First-principles data

Rb2O6IBr (R3m); rSCAN (remark: doubtful: it includes the strain energy of another functional's geometry); excess enthalpy over a mechanical mixture of R3m RbO3Br and R3m RbO3I: 9.669 meV/atom